(10$\bar{1}$0)-oriented TaVC$_{2}$ surface (R$\bar{3}$m), t$_{film}$ = 4.4 Å
functional: PBE
density of states within about 0.2 eV of the Fermi level: 0.581 states/eV per atom